DFT results

Compound & Case & Method & Remark & Initial-state O 1s binding-energy shift (relative to its element's mean in the defect-free film) [eV] & Initial-state O 1s binding-energy shift (relative to the same atom without the defect) [eV] \\
\hline
low-density amorphous InGaZnO₄ (4.75 g/cm³) & O atom (bonded to 1 In, 1 Ga and 1 Zn; 2.98 Å from the defect) at an O vacancy holding two H (charge +2; as one H on metal and a hydroxyl; the missing O was bonded to 2 In, 1 Ga and 1 Zn; nearest metals Zn at 2.0 Å, Ga at 2.1 Å, In at 2.6 Å, In at 2.7 Å and Ga at 3.3 Å) & r2SCAN & not checked against measurements; a learned potential made the glass; without the cell's charged background, about 0.2 eV higher per unit of positive charge; with the core hole its sign may differ & 0.10 & 0.25 \\